Calculated properties

TASK run on Ga vacancy near the Al2O3/As-terminated In0.5Ga0.5As(001) interface, 5.4 Å from interface 2 on the In0.5Ga0.5As side, lower As-terminated In0.5Ga0.5As (001) abutting Al2O3, 4×As coordination (remark: one site in one model; a metastable level in HSE06; the defect moves or rebonds away from this site; includes a wider rearrangement of the stack; the same calculation in HSE06 missed its lab check) finished: (0/-1) charge transition level above the VBM of In0.5Ga0.5As = 0.11 eV